## SiO2 on Si(110), Si atom (bonded to 3 O at 1.62 to 1.63 Å and 1 Si at 2.55 Å; 1.3 Å from the defect's centre; 5.3 Å into the amorphous SiO2 from the interface) at an O vacancy (charge 0; 5.5 Å into the amorphous SiO2 from the interface) in a stack
HSE06 results
remark: one small model of the interface
ground-state intrinsic atomic orbital charge q_IAO of Si: 1.43 e